DFT results

Task: estimate the r²SCAN result for Mg substituting for Al near the a-Al2O3/a-InGa3Zn2O8 interface (d = 0.0 Å from interface 1 into a-InGa3Zn2O8, local coordination 5 × O) (remark: one site in one model; shallow levels aren't counted).
Answer: charge state stable throughout the band gap of amorphous InGa3Zn2O8 -1 e

Task: estimate the HSE06 result for C on O's site near the interface of amorphous HfO2 on amorphous InGa3Zn2O8 (1.9 Å into the amorphous InGa3Zn2O8 from interface 1) (remark: one site in one model; shallow levels aren't counted; includes a wider rearrangement of the stack).
Answer: charge state stable throughout the band gap of amorphous InGa3Zn2O8 6 e